Crystal & Space group & Theory & Remark & Calculated energy gap [eV] & observed \\
\hline
orthorhombic TiSmO2N & Pmc21 & DFT-HSE06 & 4f levels left out & 2.72 & - \\
WPd3 & R-3m & DFT-r2SCAN & - & 0.00 & - \\
beta-AgI & P63mc & DFT-HSE06 & - & 2.53 & band gap 2.8 eV (wurtzite, 300 K) \\
orthorhombic SnPd3RhTe & Pmn21 & DFT-HSE06 & - & 0.00 & - \\
TlBa2W2ReO12 & C2/c & DFT-r2SCAN & - & 3.07 & - \\
rhombohedral Ga2HgSe2 & R-3m & DFT-HSE06 & - & 1.70 & - \\
MgAl2SiP4 & Pc & DFT-r2SCAN & - & 1.80 & - \\
tetragonal NbZn2Cd2Li3S8 & P-4 & DFT-HSE06 & - & 2.24 & - \\
monoclinic AlMg6Li9O12 & P2/m & DFT-r2SCAN & - & 5.64 & - \\
Ba3WO6 & P21/c & r2SCANh & - & 4.10 & - \\
orthorhombic AlTbCaTe4 & Pnma & DFT-HSE06 & 4f levels left out & 2.02 & - \\
orthorhombic Cd2O2H2ClF & Pmc21 & DFT-HSE06 & - & 4.12 & - \\
triclinic WTi2Cr3O16 & P-1 & DFT-HSE06 & - & 2.97 & - \\
tetragonal ThPt2O4 & I41/a & DD-RSH-CAM with spin-orbit coupling & - & 2.07 & - \\
rhombohedral ScLiTe2 & R-3m & G0W0 with spin-orbit coupling & - & 1.38 & - \\
orthorhombic Y2CaBaF10 & Cmc21 & DFT-HSE06 & - & 8.98 & - \\
Lu6Mg3O2N2Se6F2 & P-1 & r2SCAN+rVV10 & - & 2.72 & - \\
monoclinic Al17P18H3 & Cm & DFT-HSE06 & - & 2.49 & - \\
tetragonal GaTlNaKF6 & P42/mmc & DD-r2SCANH with spin-orbit coupling & - & 8.20 & - \\
orthorhombic Be3Ac4O9 & Aem2 & DFT-HSE06 & - & 5.42 & - \\
triclinic SnO5S & P-1 & DFT-HSE06 & - & 4.35 & - \\
orthorhombic InTlCl2 & Amm2 & DFT-HSE06 & - & 2.05 & - \\
rhombohedral Zr4KO2N3 & R-3m & DFT-r2SCAN & - & 0.00 & - \\
Pt13Te23 & P31m & r2SCAN+rVV10 & - & 0.00 & - \\